Computed values

amorphous Al2O3 with 7.2 OH/nm², reaction MoCl5 → MoCl4* + Cl* at a full inhibitor layer of ethanol (bound by EtOH + OH* → C2H5O* + H2O; 5.4 per nm²), 1.11 nm² cell, gas at 10 Pa / transition-state theory on rev-vdW-DF2//r2SCAN+rVV10 (remark: not checked against measurements; from a constrained structure, not a true saddle; one patch of a glass that a learned potential made; the slab has a lower form; the top may be a constrained point on the way into the layer; with estimated vibrations) / log10(k/s⁻¹) from the adsorbed state at 400 °C: 4.8
solid Ga(C4H11N)H3 (C4H11N has SMILES CC(C)(C)N), molecular crystal, space group Pnma, 4 formula units per primitive cell / rev-vdW-DF2 (remark: this method missed its lab check on differences between like compounds; this functional's sublimation energies depend on the pseudopotentials) / sublimation energy excluding zero-point and thermal contributions: 82.8 kJ mol⁻¹ / ΔH_sub(298 K) estimated as ΔE_static − 2RT: 77.9 kJ mol⁻¹ / rigid-molecule static sublimation energy (in-crystal molecular geometry): 88.3 kJ mol⁻¹ / molecular relaxation energy (gas-phase minimum minus isolated molecule at its crystal geometry): -5.4 kJ mol⁻¹
Pbca-Hf0.5Zr0.5O2 (antipolar orthorhombic polymorph), clamped to the polar phase's (001) plane at +2% biaxial strain, in its own lowest orientation, one quasi-random Hf16Zr16O64 cell / HSE06 on r2SCAN+rVV10 geometries (remark: not checked against measurements) / shift of the highest occupied level from its position in the polar Pca2_1 film, using anion alignment: -0.13 eV / CBM relative to the polar Pca21 film's CBM, anion-aligned: -0.26 eV
an O vacancy with added 2 H near the interface of SiO2 on the polar faces of 4H-SiC, 0.9 Å into the amorphous SiO2 from interface 1, the Si face, (0001), of 4H-SiC against SiO2 / hybrid DFT (HSE06) (remark: one site in one model; one charge is only metastable; this method missed its lab check) / position of the +1/0 charge transition level relative to the valence-band maximum of 4H-SiC: -0.25 eV
In-Ga-Zn oxide (amorphous, 1:3:2 metal atomic ratio), O atom (bonded to 1 In and 2 Ga; 3.45 Å from the defect) at an O vacancy (charge 0; the missing O was bonded to 1 In, 1 Ga and 1 Zn; nearest metals Ga at 1.4 Å, Zn at 1.6 Å, In at 2.4 Å, Ga at 3.1 Å and In at 3.4 Å) / DFT (r2SCAN) (remark: such values missed their lab check; a learned potential made the glass) / ¹⁷O quadrupolar coupling constant C_Q: -5.02 MHz / quadrupolar asymmetry: 0.89
one Hf adatom on free-standing monolayer h-BN with a four-atom hole (one N and its three neighbours) whose 6 rim atoms each carry one H / RPBE on r2SCAN+rVV10 geometries (remark: the same calculation in r2SCAN+rVV10 missed its lab check; a lower state that displaces an atom of the sheet isn't counted) / adsorption energy at the most stable site, relative to the isolated atom (positive = bound): 0.26 eV / most favourable site energy, adatom on the perfect sheet taken as zero: -0.14 eV
amorphous GaZnO_x (Ga/Zn = 5/1), Ga atom (neighbours O at 1.91, 1.92, 1.94, 1.96 and 1.98 Å; nearest metal Ga at 2.83 Å; 4.82 Å from the defect) at an O vacancy (charge +1; the missing O was bonded to 2 Ga and 1 Zn; nearest metals Ga at 1.6 Å, Zn at 2.0 Å, Ga at 2.5 Å, Ga at 2.8 Å and Ga at 3.2 Å) / HSE06 on r2SCAN geometries (remark: a learned potential made the glass; this form is never the stable one in HSE06) / spin-up minus spin-down s-electron count in the atomic PAW sphere: 0.003 electrons / on-site p spin magnetisation within the PAW radius: 0.002 electrons / spin-up minus spin-down d occupation in the atom's PAW sphere: 0.001 electrons
Lu-doped wurtzite Ga0.75Sc0.25N with Lu on 16.7% of cation sites, stress-free, one quasi-random Ga28Sc12Lu8N48 cell, uniform polarization reversal through the layered hexagonal structure / DFT (r2SCAN) (remark: not checked against measurements) / ferroelectric switching barrier: 165.1 meV per formula unit / energy of the switched state relative to the initial state, with the dopant sites unchanged: -1.2 meV per formula unit / half of the polarisation reversal 2P_s along the c-axis: 107.1 μC/cm2
reaction TiBr4* → TiBr3* + Br* on Si-terminated C54-TiSi2(111) precovered with 8.8 Br per nm², 1.36 nm² cell / r2SCAN+rVV10//rev-vdW-DF2 (remark: the same calculation in rev-vdW-DF2 missed its lab check on clean surfaces' barriers; the layer has a lower arrangement that the search missed; the barrier may be too high, as the path starts above the reactants' lowest state; the surface itself rearranges; the layer rearranges into a higher form than its reference, and a lower one may exist; the search may have missed a lower arrangement of the layer; may include a further rebuilding of the surface; the layer is metastable; DFT didn't follow the whole path; it binds differently on the clean surface) / transition-state destabilization relative to the clean surface, both energies referenced to the gas (positive = less stable): 3.02 eV
Mo substituting for Al at the Σ3 (112)[1-10] symmetric tilt grain boundary in CsCl-type NiAl, 1.24 solute atoms per nm² / LAK + Landauer transport (remark: the same calculation in r2SCAN missed its lab check on pure metals' clean boundaries; may not be converged) / added area-specific resistance vs. the undoped boundary: 0.282 fΩ m² / RA product: 0.588 fΩ m² / 1 − T̄ (T̄ = mean electron transmission probability): 38.1 % / Landauer conductance per unit area: 0.6473 ×10¹⁵ S/m²
gaseous Ir(SiH3)(CO)4⁺, doublet, cation of: tetracarbonyl(silyl)iridium / ωB97X-D3(BJ) / Hirshfeld atomic charge of Ir: 0.10 e / Hirshfeld charge of the silyl group: 0.11 e / q_Hirshfeld per CO ligand: 0.19 e / unpaired spin population on iridium from Hirshfeld analysis: 0.31 / Hirshfeld spin population on the SiH₃ ligand: 0.18 / Hirshfeld spin per CO: 0.14
RhCl(PF₃)₂* → RhCl(PF₃)* + PF₃* on Al/Rh-terminated RhAl(110) / harmonic transition-state theory on optB88-vdW//rev-vdW-DF2 (remark: the same calculation in rev-vdW-DF2 missed its lab check on barriers; it probably has a faster way to split; only an estimate, as no saddle converged) / log10(kf/s⁻¹) at 200 °C: 7.7 / log10(kf/s⁻¹) at 300 °C: 8.7 / log10(kf/s⁻¹) at 400 °C: 9.5 / common logarithm of the rate constant of the back reaction in s⁻¹ per site, at 300 °C and unit coverages: 0.8 / base-10 logarithm of the reactive sticking coefficient at 300 °C: 0.0
the gas-phase dissociation Ru(C2H4)(CO) → Ru(C2H4) + CO / r2SCAN-D4//ωB97X-D3(BJ) (remark: not checked against measurements; a ground state's spin is unsure) / D_0: 2.32 eV
bare Co(0001), reaction MoO2Cl2 → MoO2Cl* + Cl* at a full inhibitor layer of aniline (bound by aniline → C6H6N* + ½ H2; 2.0 per nm²), less one molecule per cell,, 1.47 nm² cell / rev-vdW-DF2//r2SCAN+rVV10 (remark: not checked against measurements; from a constrained structure, not a true saddle) / transition-state energy relative to the separated reactants: -2.37 eV / Ea from the adsorbed state: 0.29 eV
gaseous Ir(OH)⁺, quartet, cation of: hydroxoiridium / PBE0-D3(BJ)//ωB97X-D3(BJ) (remark: the doublet is spin-contaminated, so the true gap may differ much) / doublet–quartet electronic energy gap (ED − EQ): 0.32 eV
a rearranged form of amorphous Si3N4 with NH2 and NH, after replacing 2.6 NH2 per nm² by F, 1.16 nm² cell / r2SCAN+rVV10 (remark: from a provisional projection; one patch of a glass that a learned potential made) / ICOHP_avg,before of retained Si–N back bonds for surface Si that ends up bonded to 1 added F: -7.84 eV / final-state average ICOHP of the unbroken back bonds to N of surface Si atoms having 1 added F neighbors: -8.11 eV